Compound & System & Theory & Remark & N 1s XPS chemical shift referenced to N bonded to N in gas-phase N2, with the work function of the surface without adsorbate added [eV] \\
\hline
uncovered (111) face of CoSi2 with a terminal silicon–cobalt–silicon trilayer & N atom (bonded to N) of intact adsorbed N2, areal coverage of 0.91 per square nanometer & RPBE ΔSCF on r2SCAN+rVV10 geometries & not checked against measurements & -5.95 \\